Simulation summary

compound & case & functional & remark & Ga 2p3/2 core ionization energy (relative to the vacuum level of the surface with no adsorbate, calibrated using one experimental peak) [eV] \\
\hline
β-Ga$_{2}$O$_{3}$ (010) surface without adsorbates & surface Ga atom (bonded to 3 O, and to C of the adsorbate; 0.1 Å above the adsorbate-free surface's top heavy atom) beside reacted ZnEt2 (split into C2H5Zn (on Ga and O) and C2H5 (on Ga)), coverage 0.73 per nm² & HSE06 ΔSCF on r2SCAN+rVV10 geometries & its lab check passed, but had no case like this; the surface is metastable, as it has a lower form; its calibration, in a metal, may not carry over; other products may be lower & 1122.70 \\